HSE12s+SOC gives neutral antisite calcium on the aluminum sublattice (CaAl) in Al3RhCa2 (space group No. 166) (24-atom cell) an average DOS within approximately ±0.4 eV of the Fermi level of 0.413 states/eV per atom.
mBEEF predicts that iron substituting for hafnium (FeHf) in 1T-hafnium(IV) telluride (1 in 9) has an average DOS within approximately ±0.4 eV of the Fermi level of 0.295 states/eV per atom, a spin polarisation of the electronic states near the Fermi level of 5.15 %, a M_tot per cell of 4.674 μ_B and a maximum site-projected spin moment of 3.560 μ_B.
PET-OMAD-S (machine-learned potential) predicts that chalcopyrite GaInAs2(110) surface (8.3 Å film) has a surface energy per unit area of 0.57 J/m^2.
r2SCAN+D3(BJ) gives a neutral Sn vacancy (site 3 of 3) in Sr2Pd3InSn4 (space group P-4m2) (30-atom cell) an average DOS within approximately ±0.4 eV of the Fermi level of 0.450 states/eV per atom.